Relaxed structures from a DFT study of interstitial H near the interface of orthorhombic Hf0.5Zr0.5O2(100) on amorphous Al2O3

They can include metastable forms and reference structures, such as a clean host or a free molecule. Learned potentials proposed many of the starting structures, and made any amorphous part.

A periodic cell (Al54HHf25O181Zr25, charge +1), relaxed in r2SCAN:
286
Lattice="11.3069 0 0 0.0483 11.343 0 0 0 24.4208" pbc="T T T"
O 6.19 1.582 0.093
O 7.102 3.956 0.06
O 3.612 8.178 0.108
O 7.505 8.695 0.114
O 4.483 10.763 0.086
O 1.387 3.4 0.163
O 4.684 4.473 0.222
O 8.617 6.114 0.16
O 10.07 10.079 0.377
O 8.948 2.161 0.473
O 11.123 6.445 0.517
O 1.804 10.979 0.526
Zr 6.415 11.085 0.94
Zr 4.134 6.38 1.05
Zr 1.904 1.64 1.137
Zr 8.86 4.248 1.148
Zr 11.092 8.319 1.227
Hf 1.071 5.059 1.414
Hf 9.863 0.612 1.543
Hf 5.533 3.032 1.457
Hf 7.538 7.209 1.499
Hf 3.243 9.726 1.457
O 3.781 1.807 1.802
O 8.162 10.938 1.967
O 10.648 4.02 2.063
O 1.54 8.587 2.065
O 5.921 6.16 2.228
O 9.435 7.914 2.418
O 0.405 1.129 2.496
O 2.79 5.631 2.528
O 5.081 10.204 2.468
O 7.303 3.402 2.565
O 6.061 1.204 2.701
O 3.857 7.991 2.733
O 1.627 3.386 2.781
O 8.364 5.665 2.792
O 10.571 10.263 2.853
O 0.368 6.391 3.104
O 7.088 8.53 3.109
O 2.637 10.929 3.124
O 9.384 1.755 3.211
O 4.869 3.926 3.219
Zr 4.343 0.634 3.718
Zr 8.797 9.654 3.703
Zr 11.141 2.885 3.777
Zr 2.107 7.421 3.787
Zr 6.583 5.123 3.861
Hf 7.548 1.838 4.069
Hf 3.064 4.079 4.11
Hf 9.872 6.369 4.069
Hf 5.318 8.647 4.086
Hf 0.797 10.89 4.092
O 3.162 2.013 4.625
O 0.937 8.853 4.649
O 7.71 11.111 4.628
O 9.992 4.334 4.654
O 5.428 6.606 4.698
O 0.14 1.271 5.135
O 2.403 5.817 5.138
O 9.209 8.094 5.096
O 4.679 10.383 5.127
O 6.931 3.526 5.193
O 5.791 1.298 5.368
O 1.299 3.547 5.408
O 8.085 5.832 5.38
O 3.549 8.118 5.393
O 10.356 10.367 5.43
O 8.836 2.017 5.83
O 4.336 4.284 5.843
O 11.114 6.559 5.819
O 6.615 8.844 5.809
O 2.076 11.071 5.841
Zr 1.94 1.78 6.401
Zr 8.748 4.083 6.402
Zr 4.223 6.355 6.412
Zr 11.003 8.628 6.4
Zr 6.504 10.898 6.385
Hf 9.976 0.61 6.719
Hf 5.494 2.871 6.737
Hf 0.959 5.142 6.719
Hf 7.763 7.422 6.71
Hf 3.252 9.69 6.741
O 3.779 1.717 7.295
O 10.578 3.98 7.297
O 6.082 6.251 7.251
O 1.535 8.56 7.3
O 8.318 10.809 7.312
O 2.727 5.646 7.732
O 0.448 1.104 7.753
O 7.266 3.405 7.777
O 9.522 7.947 7.778
O 5.045 10.191 7.808
O 6.147 1.147 8.03
O 8.458 5.673 7.99
O 3.892 7.949 8.035
O 10.657 10.194 8.035
O 1.59 3.38 8.055
O 9.397 1.756 8.488
O 4.896 3.977 8.483
O 0.375 6.286 8.465
O 7.163 8.508 8.465
O 2.68 10.804 8.499
Zr 4.38 0.587 9.034
Zr 6.644 5.144 9
Zr 2.106 7.392 9.024
Zr 11.083 2.876 9.062
Zr 8.851 9.71 9.077
Hf 3.079 3.998 9.328
Hf 0.817 10.853 9.296
Hf 7.599 1.861 9.413
Hf 9.885 6.389 9.356
Hf 5.38 8.597 9.404
O 5.388 6.535 9.819
O 3.169 1.971 9.921
O 0.957 8.837 9.931
O 10.008 4.366 9.966
O 7.72 11.176 9.972
O 0.178 1.214 10.34
O 2.434 5.72 10.268
O 6.992 3.584 10.382
O 9.317 8.108 10.445
O 4.737 10.342 10.51
O 8.043 5.896 10.562
O 10.31 10.442 10.636
O 5.735 1.345 10.697
O 3.544 8.062 10.74
O 1.304 3.523 10.763
O 6.785 8.891 11.013
O 8.885 2.037 11.163
O 4.357 4.196 11.173
O 11.176 6.62 11.201
O 2.11 10.958 11.176
Zr 1.883 1.61 11.549
Zr 4.165 6.191 11.539
Zr 8.643 4.175 11.671
Zr 11.083 8.768 11.655
Zr 6.527 10.87 11.693
Hf 0.924 5.136 11.963
Hf 7.894 7.437 11.961
Hf 3.358 9.62 12.09
Hf 10.021 0.648 12.158
Hf 5.375 2.731 12.188
O 5.802 6.905 12.4
O 10.5 4.187 12.624
O 8.448 10.726 12.721
O 3.446 2.016 12.766
O 2.523 6.107 12.792
O 1.548 8.59 12.817
O 0.396 1.661 12.961
O 7.097 3.417 12.983
O 8.28 5.738 13.117
O 9.704 8.097 13.15
O 11.09 10.377 13.125
O 6.106 0.945 13.194
O 5.209 9.826 13.178
O 7.405 8.301 13.784
O 9.425 2.036 13.878
Al 10.973 3.03 13.915
O 1.414 3.945 13.86
Al 5.648 7.828 13.932
O 2.82 10.593 13.851
O 4.442 3.87 14.121
O 3.804 8.076 14.053
Al 8.719 9.536 14.055
Al 2.931 2.959 14.184
Al 2.129 7.266 14.154
Al 1.184 10.009 14.192
Al 7.915 2.758 14.375
O 0.349 6.385 14.453
Al 6.35 0.358 14.825
Al 7.698 5.775 14.786
Al 10.231 7.403 14.773
O 5.932 6.173 14.853
Al 4.131 9.88 14.885
Al 4.482 5.216 15.218
O 1.392 8.507 15.348
O 7.69 10.483 15.277
O 8.101 4.165 15.439
Al 0.996 4.973 15.414
O 2.754 5.838 15.404
O 9.988 9.113 15.432
H 6.503 9.319 15.421
O 7.014 1.8 15.491
O 2.339 2.25 15.59
O 10.83 3.884 15.561
O 5.73 8.712 15.574
O 0.778 11.059 15.635
O 8.952 6.641 15.748
O 5.005 11.286 15.739
Al 1.639 1.002 16.488
O 3.314 9.784 16.466
Al 11.072 9.979 16.584
Al 9.406 3.978 16.66
O 4.466 4.898 16.963
Al 2.184 8.619 16.976
Al 8.28 10.286 16.97
Al 7.349 1.966 17.19
O 1.165 5.215 17.242
Al 6.207 8.098 17.233
O 9.097 2.317 17.261
O 7.915 8.627 17.437
Al 4.333 10.947 17.443
O 9.862 10.923 17.435
Al 2.925 5.64 17.495
O 6.704 6.41 17.466
O 7.322 0.267 17.731
Al 8.629 6.862 17.708
O 2.758 0.548 17.789
O 0.483 1.456 17.757
O 3.089 7.364 17.776
O 6.458 3.194 17.894
Al 5.948 4.822 17.931
O 0.738 9.207 17.856
O 9.059 5.066 17.999
O 5.331 9.393 17.971
Al 10.133 1.211 18.213
O 10.372 7.162 18.255
Al 0.225 5.839 18.62
O 5.059 0.299 18.953
Al 1.656 1.068 19.152
O 3.115 5.333 19.311
Al 0.058 8.34 19.328
Al 6.892 0.095 19.445
O 1.225 6.995 19.505
O 1.686 2.823 19.75
O 5.857 4.923 19.689
O 8.006 6.787 19.728
Al 4.984 9.223 19.663
O 10.183 2.109 19.775
O 10.869 4.729 19.817
Al 3.061 7.225 19.778
O 5.023 7.469 19.843
O 3.215 9.178 19.86
O 8.761 0.16 20.015
Al 9.057 5.115 19.995
O 0.524 11.193 19.97
O 9.831 8.896 20.145
O 4.449 2.823 20.328
O 8.113 3.687 20.316
Al 3.053 3.868 20.256
Al 4.459 1.067 20.417
O 6.793 1.615 20.351
Al 0.09 3.177 20.416
Al 6.324 6.44 20.354
O 6.413 10.023 20.356
O 2.78 0.522 20.467
Al 6.268 3.363 20.493
Al 8.586 1.957 20.636
Al 2.051 10.241 20.749
Al 10.242 10.594 20.659
O 0.824 8.944 20.983
Al 8.913 7.694 21.162
O 9.314 5.983 21.592
O 3.049 7.163 21.803
O 2.512 4.29 21.941
O 5 0.294 21.953
O 7.737 8.707 22.041
O 0.213 2.741 22.125
O 6.418 6.247 22.087
Al 6.325 10.304 22.107
O 6.232 3.503 22.297
O 8.735 2.05 22.399
O 0.466 6.353 22.445
Al 0.271 8.111 22.418
O 2.777 10.105 22.418
O 10.293 10.575 22.411
O 5.289 8.893 22.537
Al 2.126 5.898 22.645
Al 3.585 8.556 22.802
Al 1.789 2.975 22.918
O 9.865 7.991 22.905
Al 3.648 0.142 23.103
Al 6.58 7.78 23.114
Al 10.06 5.992 23.306
O 2.728 1.594 23.386
Al 7.302 2.476 23.415
Al 10.18 2.458 23.416
Al 6.045 4.968 23.41
Al 8.843 9.587 23.408
O 7.436 10.879 23.382
O 10.032 4.213 23.779
O 0.815 8.937 23.837
Al 0.245 10.68 23.82
O 11.138 1.097 24.242
O 5.913 6.682 24.336
O 2.41 5.833 24.375

A periodic cell (Al54HHf25O181Zr25, net moment 1 μB), relaxed in r2SCAN:
286
Lattice="11.3069 0 0 0.0483 11.343 0 0 0 24.4208" pbc="T T T"
O 7.112 3.964 0.025
O 6.189 1.601 0.074
O 3.617 8.185 0.111
O 7.52 8.697 0.115
O 4.489 10.777 0.091
O 1.383 3.41 0.161
O 4.691 4.485 0.216
O 8.62 6.122 0.159
O 10.08 10.081 0.381
O 8.995 2.18 0.507
O 11.128 6.459 0.511
O 1.816 10.988 0.522
Zr 6.424 11.107 0.943
Zr 1.913 1.652 1.138
Zr 8.863 4.252 1.15
Zr 4.14 6.391 1.055
Zr 11.103 8.327 1.243
Hf 1.073 5.073 1.417
Hf 9.878 0.619 1.549
Hf 5.54 3.047 1.454
Hf 7.55 7.217 1.509
Hf 3.257 9.737 1.463
O 3.79 1.826 1.794
O 8.172 10.949 1.959
O 10.652 4.046 2.068
O 1.558 8.598 2.065
O 5.933 6.16 2.221
O 9.441 7.921 2.417
O 0.419 1.137 2.494
O 7.312 3.413 2.549
O 2.796 5.641 2.524
O 5.096 10.216 2.467
O 6.07 1.22 2.687
O 3.875 7.999 2.729
O 1.633 3.399 2.779
O 8.371 5.674 2.801
O 10.584 10.265 2.853
O 0.376 6.414 3.095
O 7.098 8.54 3.107
O 2.652 10.942 3.119
O 9.399 1.762 3.216
O 4.878 3.938 3.215
Zr 4.359 0.645 3.723
Zr 8.81 9.66 3.712
Zr 11.151 2.895 3.785
Zr 2.122 7.433 3.792
Zr 6.592 5.132 3.872
Hf 7.562 1.847 4.069
Hf 3.074 4.087 4.114
Hf 9.886 6.371 4.081
Hf 5.333 8.661 4.093
Hf 0.811 10.9 4.096
O 3.175 2.022 4.617
O 0.949 8.863 4.643
O 7.716 11.12 4.614
O 10.005 4.34 4.657
O 5.448 6.619 4.696
O 0.153 1.281 5.13
O 2.417 5.826 5.129
O 9.22 8.098 5.092
O 4.692 10.396 5.125
O 6.944 3.532 5.182
O 5.803 1.31 5.354
O 1.316 3.555 5.411
O 8.103 5.834 5.402
O 3.561 8.13 5.38
O 10.37 10.375 5.421
O 8.848 2.025 5.824
O 4.352 4.293 5.838
O 11.134 6.565 5.816
O 6.63 8.852 5.805
O 2.089 11.081 5.834
Zr 1.967 1.789 6.417
Zr 8.754 4.082 6.424
Zr 4.232 6.366 6.414
Zr 11.011 8.635 6.405
Zr 6.518 10.913 6.391
Hf 9.996 0.619 6.717
Hf 5.499 2.872 6.745
Hf 0.969 5.146 6.731
Hf 7.764 7.429 6.728
Hf 3.26 9.7 6.745
O 3.802 1.714 7.292
O 10.59 3.991 7.299
O 6.087 6.256 7.258
O 1.546 8.56 7.286
O 8.342 10.813 7.283
O 0.467 1.113 7.74
O 2.736 5.663 7.721
O 7.263 3.419 7.764
O 9.533 7.944 7.767
O 5.06 10.194 7.803
O 6.186 1.147 8.004
O 8.447 5.68 8.04
O 3.911 7.953 8.002
O 10.671 10.205 8.025
O 1.621 3.391 8.057
O 9.411 1.781 8.47
O 4.902 3.983 8.495
O 0.373 6.277 8.478
O 7.165 8.531 8.461
O 2.683 10.786 8.499
Zr 6.622 5.158 9.036
Zr 2.13 7.378 9.013
Zr 4.422 0.563 9.068
Zr 11.124 2.86 9.058
Zr 8.862 9.728 9.071
Hf 0.841 10.817 9.305
Hf 7.614 1.852 9.392
Hf 3.104 3.982 9.383
Hf 9.889 6.392 9.374
Hf 5.369 8.611 9.393
O 5.396 6.561 9.837
O 3.17 1.95 9.941
O 0.913 8.784 9.906
O 7.767 11.197 9.95
O 10.058 4.362 9.992
O 0.18 1.191 10.308
O 2.427 5.714 10.262
O 7.047 3.584 10.354
O 9.291 8.12 10.422
O 4.638 10.319 10.554
O 5.722 1.406 10.697
O 1.299 3.471 10.742
O 8.071 5.876 10.651
O 3.51 8.047 10.668
O 10.327 10.436 10.65
O 6.757 8.915 11.008
O 8.909 2.041 11.173
O 4.377 4.242 11.214
O 2.035 10.882 11.225
O 11.101 6.597 11.253
Zr 1.875 1.539 11.541
Zr 4.13 6.28 11.629
Zr 8.668 4.11 11.654
Zr 11.08 8.766 11.655
Zr 6.479 10.902 11.666
Hf 0.862 5.061 11.912
Hf 7.838 7.486 11.928
Hf 3.396 9.548 12.124
Hf 9.996 0.586 12.164
Hf 5.353 2.748 12.22
O 5.946 6.818 12.37
O 10.484 4.136 12.667
O 8.446 10.676 12.697
O 3.442 1.961 12.755
O 2.432 5.887 12.758
O 1.508 8.517 12.793
O 0.354 1.604 12.953
O 7.1 3.515 12.992
O 9.671 8.117 13.134
O 6.121 0.998 13.215
O 11.069 10.323 13.185
O 8.534 5.796 13.295
O 5.194 9.817 13.261
O 3.823 7.716 13.431
O 7.383 8.258 13.848
O 9.382 2.034 13.918
Al 10.96 2.959 13.943
O 1.386 3.815 13.925
Al 5.615 7.842 13.897
O 2.837 10.448 13.914
Al 2.107 7.162 14.024
O 4.412 3.801 14.144
Al 9.932 6.635 14.113
Al 8.66 9.52 14.065
Al 2.917 2.863 14.189
Al 1.184 9.886 14.214
O 0.323 6.241 14.266
Al 7.876 2.786 14.385
Al 6.38 0.36 14.828
O 5.88 6.105 14.794
Al 7.604 5.801 14.873
Al 4.215 9.969 14.997
Al 4.437 5.179 15.193
O 1.539 8.381 15.294
O 7.754 10.58 15.251
Al 0.987 4.941 15.383
O 2.727 5.822 15.358
O 6.969 1.845 15.513
O 8.045 4.192 15.483
O 5.263 8.53 15.511
O 2.394 2.08 15.574
O 10.778 3.908 15.571
O 9.87 9.179 15.598
O 9.001 6.678 15.677
O 0.761 10.97 15.657
O 5.004 -0.001 15.813
H 9.614 8.252 15.848
Al 1.677 0.89 16.514
O 3.224 9.934 16.515
Al 9.365 4.01 16.676
Al 11.038 10.038 16.696
O 4.436 4.903 16.949
Al 2.204 8.628 16.937
Al 8.239 10.319 16.936
Al 6.114 8.162 17.005
Al 7.311 1.991 17.206
O 1.147 5.236 17.214
O 9.067 2.354 17.278
O 6.682 6.449 17.374
O 7.855 8.641 17.351
Al 2.908 5.663 17.485
Al 4.336 10.995 17.492
O 9.814 10.957 17.52
O 0.481 1.411 17.741
O 7.307 0.296 17.757
Al 8.544 6.907 17.784
O 3.086 7.383 17.773
O 0.738 9.182 17.849
O 2.781 0.612 17.874
O 6.434 3.22 17.944
Al 5.931 4.862 17.902
O 5.332 9.423 17.93
O 8.997 5.105 18.004
Al 10.125 1.261 18.198
O 10.324 7.181 18.285
Al 0.2 5.861 18.594
O 5.056 0.293 19.006
Al 1.644 1.091 19.185
O 3.101 5.347 19.299
Al 0.053 8.345 19.341
Al 6.892 0.102 19.472
O 1.211 6.994 19.494
Al 4.986 9.238 19.617
O 1.656 2.847 19.745
O 5.856 4.971 19.663
O 7.974 6.832 19.711
O 10.17 2.108 19.779
O 10.844 4.733 19.78
Al 3.052 7.249 19.766
O 3.211 9.209 19.845
O 4.987 7.491 19.853
Al 9.041 5.131 19.982
O 0.521 11.197 19.985
O 8.723 0.165 20.095
O 9.829 8.92 20.148
Al 3.033 3.885 20.245
O 4.433 2.844 20.303
O 8.108 3.699 20.311
Al 4.445 1.089 20.445
O 6.777 1.638 20.359
Al 0.066 3.196 20.42
Al 6.254 3.389 20.436
Al 6.297 6.481 20.353
O 6.41 10.011 20.356
O 2.76 0.557 20.521
Al 8.569 1.966 20.652
Al 10.23 10.616 20.671
Al 2.052 10.252 20.757
O 0.832 8.94 20.983
Al 8.911 7.718 21.163
O 9.305 6.002 21.569
O 3.04 7.173 21.803
O 2.499 4.297 21.934
O 5.004 0.305 21.966
O 7.739 8.724 22.046
O 0.197 2.752 22.124
O 6.423 6.273 22.08
Al 6.327 10.303 22.107
O 6.195 3.542 22.256
O 8.712 2.076 22.416
O 0.461 6.355 22.438
Al 0.275 8.115 22.422
O 2.782 10.105 22.423
O 10.302 10.579 22.42
Al 2.123 5.905 22.645
O 5.293 8.901 22.555
Al 3.59 8.559 22.805
Al 1.777 2.98 22.916
O 9.865 7.996 22.895
Al 3.644 0.148 23.11
Al 6.588 7.795 23.124
Al 10.056 6.004 23.303
O 2.729 1.607 23.385
Al 7.24 2.508 23.358
Al 10.168 2.468 23.434
Al 6.041 4.993 23.401
Al 8.848 9.598 23.417
O 7.436 10.884 23.386
O 10.032 4.228 23.771
O 0.819 8.939 23.839
Al 0.255 10.683 23.826
O 11.148 1.1 24.233
O 5.913 6.691 24.332
O 2.414 5.841 24.373

A periodic cell (Al54HHf25O181Zr25, net moment 1 μB), relaxed in r2SCAN:
286
Lattice="11.3069 0 0 0.0483 11.343 0 0 0 24.4208" pbc="T T T"
O 6.199 1.593 0.093
O 7.115 3.971 0.065
O 3.622 8.181 0.104
O 7.524 8.691 0.102
O 4.498 10.757 0.083
O 1.405 3.41 0.169
O 4.691 4.479 0.217
O 8.632 6.122 0.163
O 10.081 10.08 0.369
O 8.943 2.17 0.456
O 11.136 6.46 0.501
O 1.827 10.992 0.502
Zr 6.418 11.107 0.963
Zr 1.92 1.65 1.148
Zr 4.147 6.389 1.056
Zr 8.868 4.26 1.164
Zr 11.104 8.327 1.24
Hf 1.082 5.072 1.42
Hf 9.872 0.621 1.548
Hf 5.545 3.047 1.463
Hf 7.552 7.221 1.509
Hf 3.26 9.734 1.465
O 3.796 1.821 1.793
O 8.175 10.945 1.95
O 10.663 4.026 2.053
O 1.558 8.6 2.055
O 5.938 6.162 2.22
O 9.446 7.926 2.413
O 0.418 1.137 2.491
O 2.802 5.641 2.521
O 5.095 10.218 2.468
O 7.317 3.413 2.564
O 6.073 1.217 2.694
O 3.875 8.002 2.725
O 1.637 3.4 2.782
O 8.376 5.677 2.794
O 10.58 10.276 2.841
O 0.377 6.411 3.083
O 7.099 8.545 3.099
O 2.649 10.947 3.108
O 9.395 1.769 3.197
O 4.881 3.938 3.215
Zr 4.36 0.645 3.733
Zr 8.813 9.664 3.717
Zr 11.156 2.894 3.79
Zr 2.124 7.433 3.793
Zr 6.595 5.135 3.876
Hf 7.563 1.852 4.08
Hf 3.078 4.087 4.121
Hf 9.89 6.375 4.083
Hf 5.335 8.659 4.098
Hf 0.811 10.903 4.097
O 3.175 2.022 4.616
O 10.008 4.343 4.649
O 0.946 8.863 4.63
O 7.719 11.123 4.608
O 5.444 6.619 4.691
O 0.151 1.282 5.127
O 2.415 5.828 5.125
O 9.221 8.102 5.089
O 4.693 10.396 5.123
O 6.943 3.538 5.191
O 5.806 1.312 5.354
O 1.318 3.553 5.41
O 8.102 5.84 5.387
O 3.561 8.132 5.377
O 10.373 10.377 5.413
O 8.851 2.027 5.816
O 4.352 4.293 5.839
O 11.136 6.567 5.805
O 6.632 8.852 5.797
O 2.091 11.08 5.827
Zr 1.969 1.788 6.423
Zr 8.753 4.091 6.426
Zr 4.23 6.37 6.418
Zr 11.015 8.639 6.404
Zr 6.519 10.915 6.398
Hf 9.994 0.62 6.721
Hf 0.971 5.147 6.732
Hf 7.767 7.432 6.726
Hf 5.501 2.873 6.756
Hf 3.261 9.701 6.753
O 3.805 1.712 7.29
O 10.59 3.99 7.295
O 6.086 6.262 7.252
O 1.548 8.562 7.277
O 8.345 10.806 7.272
O 0.466 1.115 7.74
O 2.738 5.661 7.714
O 7.269 3.423 7.773
O 9.536 7.95 7.763
O 5.064 10.192 7.801
O 6.195 1.149 7.997
O 8.456 5.68 8.006
O 3.908 7.954 8.005
O 10.673 10.206 8.016
O 1.62 3.392 8.056
O 9.409 1.784 8.465
O 4.903 3.983 8.494
O 0.377 6.283 8.454
O 7.165 8.521 8.457
O 2.683 10.79 8.494
Zr 6.624 5.172 9.03
Zr 2.13 7.375 9.016
Zr 4.435 0.552 9.067
Zr 11.117 2.867 9.06
Zr 8.862 9.726 9.075
Hf 0.838 10.818 9.303
Hf 7.615 1.871 9.408
Hf 3.108 3.983 9.384
Hf 9.889 6.407 9.361
Hf 5.38 8.592 9.417
O 5.371 6.547 9.844
O 3.185 1.951 9.94
O 0.919 8.791 9.897
O 7.775 11.204 9.93
O 10.076 4.383 10.002
O 0.175 1.192 10.313
O 2.431 5.713 10.252
O 7.019 3.606 10.369
O 9.29 8.127 10.428
O 8.064 5.903 10.573
O 4.626 10.31 10.565
O 10.333 10.434 10.628
O 5.732 1.405 10.677
O 1.301 3.467 10.726
O 3.496 8.044 10.679
O 6.76 8.899 11.011
O 8.903 2.059 11.162
O 4.349 4.242 11.229
O 11.117 6.615 11.191
O 2.039 10.88 11.226
Zr 1.892 1.538 11.532
Zr 11.072 8.761 11.641
Zr 6.489 10.88 11.635
Zr 8.635 4.178 11.665
Zr 4.093 6.277 11.655
Hf 0.8 5.048 11.879
Hf 7.874 7.437 11.973
Hf 10.016 0.625 12.13
Hf 3.394 9.541 12.13
Hf 5.348 2.738 12.203
O 5.913 6.85 12.372
O 8.455 10.713 12.645
O 10.458 4.126 12.673
O 2.325 5.939 12.749
O 3.428 1.985 12.767
O 1.49 8.543 12.816
O 0.388 1.627 12.944
O 7.097 3.436 12.991
O 8.357 5.746 13.149
O 9.676 8.096 13.126
O 6.065 0.963 13.182
O 11.058 10.347 13.16
O 5.193 9.785 13.291
O 3.807 7.696 13.443
O 9.421 1.977 13.917
Al 10.972 2.962 13.945
O 1.364 3.881 13.914
Al 5.627 7.863 13.885
O 7.402 8.305 13.861
O 2.847 10.476 13.916
Al 8.718 9.569 13.997
O 4.396 3.831 14.141
Al 2.093 7.177 14.057
Al 2.888 2.908 14.184
Al 1.184 9.936 14.189
Al 7.915 2.73 14.359
O 0.28 6.371 14.515
Al 10.139 7.342 14.722
Al 6.36 0.342 14.778
Al 7.671 5.71 14.763
O 5.943 6.097 14.842
Al 4.197 9.962 15.004
Al 4.467 5.197 15.196
O 7.796 10.612 15.19
O 1.572 8.442 15.304
Al 0.961 4.952 15.408
O 2.746 5.835 15.38
O 9.988 9.035 15.425
O 6.967 1.817 15.478
O 8.124 4.126 15.455
O 5.201 8.489 15.515
O 2.323 2.122 15.56
O 10.825 3.828 15.613
O 0.757 10.98 15.648
O 8.853 6.654 15.79
O 5.072 11.32 15.815
H 8.224 8.242 16.27
Al 1.616 0.927 16.513
O 3.249 9.936 16.557
Al 11.008 9.948 16.582
Al 9.406 3.885 16.685
Al 8.194 10.419 16.87
O 4.443 4.905 16.955
Al 5.949 8.056 17.018
Al 2.21 8.644 16.955
O 7.823 8.632 17.094
Al 7.296 1.99 17.169
O 1.163 5.223 17.237
O 9.054 2.253 17.317
O 9.79 10.865 17.436
Al 2.914 5.673 17.462
O 6.653 6.448 17.495
Al 4.332 11.025 17.491
O 7.241 0.294 17.731
O 2.778 0.665 17.846
O 0.422 1.367 17.772
Al 8.563 6.701 17.786
O 3.135 7.395 17.763
O 0.706 9.159 17.815
O 6.419 3.204 17.915
Al 5.901 4.83 17.941
O 5.407 9.418 17.948
O 9.03 4.977 18.023
Al 10.072 1.133 18.309
O 10.309 7.122 18.276
Al 0.229 5.844 18.612
O 5.038 0.274 19.031
Al 1.627 1.099 19.164
O 3.118 5.359 19.296
Al 0.036 8.337 19.306
Al 6.882 0.122 19.454
O 1.228 7.016 19.466
Al 5.016 9.251 19.634
O 1.686 2.859 19.731
O 5.843 4.931 19.702
O 8.009 6.784 19.703
O 10.205 2.165 19.801
O 10.881 4.761 19.834
Al 3.073 7.252 19.764
O 3.231 9.212 19.836
O 8.834 0.213 19.902
O 5.019 7.497 19.856
Al 9.076 5.106 20.031
O 0.512 11.188 19.961
O 9.81 8.908 20.121
Al 3.062 3.892 20.241
O 4.449 2.827 20.337
O 8.104 3.708 20.338
Al 6.313 6.454 20.349
O 6.828 1.623 20.367
Al 0.113 3.215 20.438
O 6.46 10.031 20.36
O 2.731 0.553 20.507
Al 4.407 1.076 20.459
Al 6.267 3.367 20.511
Al 8.609 1.997 20.638
Al 2.05 10.244 20.743
Al 10.252 10.59 20.656
O 0.811 8.945 20.964
Al 8.928 7.703 21.175
O 9.308 5.992 21.599
O 3.041 7.182 21.79
O 2.526 4.306 21.931
O 4.986 0.289 21.959
O 7.741 8.7 22.035
O 0.241 2.762 22.137
O 6.428 6.25 22.078
Al 6.319 10.312 22.115
O 6.245 3.501 22.309
O 8.759 2.055 22.395
O 0.473 6.354 22.429
Al 0.288 8.111 22.415
O 2.78 10.099 22.409
O 10.284 10.589 22.401
O 5.297 8.894 22.532
Al 2.135 5.909 22.642
Al 3.595 8.559 22.804
Al 1.817 2.993 22.928
O 9.877 8.002 22.881
Al 3.635 0.136 23.123
Al 6.59 7.782 23.114
Al 10.07 6 23.32
O 2.75 1.61 23.384
Al 7.338 2.48 23.441
Al 10.197 2.469 23.42
Al 6.054 4.972 23.415
Al 8.843 9.595 23.413
O 7.442 10.883 23.373
O 10.04 4.221 23.775
O 0.821 8.946 23.827
Al 0.251 10.686 23.821
O 11.143 1.103 24.239
O 5.919 6.685 24.328
O 2.42 5.842 24.368
